Simulation summary

formula, symmetry, system, method, remark, formation enthalpy [eV]
WPd6Zn, "P4/mmm, No. 123", "neutral V_W, supercell size: 32 atoms, reference: pure elements", HSE06, doubtful: it includes the strain energy of another functional's geometry, 1.10
Zr2Ir2NiCuAl2, "P-4m2, No. 115", "neutral Ir_Al, supercell size: 32 atoms, reference: pure elements", r2SCAN+rVV10, doubtful: it includes the strain energy of another functional's geometry, 1.52
WRh7, "Fm-3m, No. 225", "neutral B_i, 32-atom supercell, Rh-rich conditions", PBEsol, -, 0.20
Mg5Rh4In, "P4/mmm, No. 123", "neutral V_In, supercell size: 40 atoms, reference: pure elements", r²SCAN, -, 0.93
Al7P2As3Sb2, "R3m, No. 160", "neutral V_P (site 2 of 2), supercell size: 56 atoms, reference: pure elements", optB86b-vdW, doubtful: it includes the strain energy of another functional's geometry, 3.05
LaInAl, "P31m, No. 157", "neutral In_Al (next to 6 In and 3 La), supercell size: 27 atoms, reference: pure elements", r²SCAN, -, -0.12
Sb2SeTe2, "P21/m, No. 11", "neutral V_Sb (next to 1 Se and 5 Te), supercell size: 40 atoms, reference: pure elements", optB86b-vdW, doubtful: it includes the strain energy of another functional's geometry, 1.41
HfV8W3, "P3m1, No. 156", "neutral Hf_V (site 1 of 4), supercell size: 36 atoms, reference: pure elements", optB88-vdW, doubtful: it includes the strain energy of another functional's geometry, 1.34
HgMgTe2, R3m, "neutral Te-on-Hg antisite, 28-atom cell, from the pure elements", LDA, doubtful, 1.60
Al6N2P3As, "Cm, No. 8", "neutral P_N (site 2 of 2), supercell size: 36 atoms, reference: pure elements", PBEsol, -, 1.33
Ca2Pd3NiAs4, "P-4m2, No. 115", "neutral Ni_As (site 2 of 3), supercell size: 30 atoms, reference: pure elements", r²SCAN, -, 0.70
Sc4Pd2AgIn, "R-3m, No. 166", "neutral H_i, supercell size: 32 atoms, reference: pure elements", vdW-DF2, doubtful: it includes the strain energy of another functional's geometry, 0.32
2H-vanadium diselenide, -, "neutral O_i, 24-atom supercell, V-rich conditions", r2SCAN+D3(BJ), -, 2.71
Ti2PdN, "R-3m, No. 166", "neutral V_N, supercell size: 28 atoms, reference: pure elements", SevenNet-0 (machine-learned potential), -, 4.18
Zr3NbC2N2, "R-3m, No. 166", "neutral Zr_Nb, supercell size: 32 atoms, reference: pure elements", WC, doubtful: it includes the strain energy of another functional's geometry, -0.62
La2Ag3Cu2, C2/m, "neutral N interstitial, 28-atom cell, from the pure elements", r2SCAN+rVV10+SOC, doubtful: it includes the strain energy of another functional's geometry, -1.49
Mo2Ir5Pt, "Amm2, No. 38", "neutral V_Mo (site 1 of 2), supercell size: 32 atoms, reference: pure elements", r²SCAN, -, 1.88
Sr3Al2MoO9, "P-3m1, No. 164", "neutral V_Sr (site 2 of 2), supercell size: 45 atoms, reference: pure elements", TM, doubtful: it includes the strain energy of another functional's geometry, 8.31
CaMgAl4, "F-43m, No. 216", "neutral Al_Mg, supercell size: 48 atoms, reference: pure elements", SOGGA, doubtful, 0.67
Nb4VN5, P-6m2, "neutral V vacancy, 40-atom cell, from the pure elements", r²SCAN, -, 3.97
Zr5AgSn3, "P63/mcm, No. 193", "neutral V_Zr (14-fold site), supercell size: 36 atoms, reference: pure elements", r²SCAN, -, 2.58
Ag3Ni3TeO8, "C2/m, No. 12", "neutral Ni_Ag (site 1 of 2), supercell size: 30 atoms, reference: pure elements", PBEsol, doubtful, 0.30
LaCu4In, "F-43m, No. 216", "neutral V_La, supercell size: 24 atoms, reference: pure elements", r²SCAN, -, 2.25
ordered In0.5Ga0.25Al0.25P, "Pm, No. 6", "neutral V_Ga (site 1 of 2), supercell size: 32 atoms, reference: pure elements", MACE-MPA-0+D3(BJ) (machine-learned potential), -, 3.06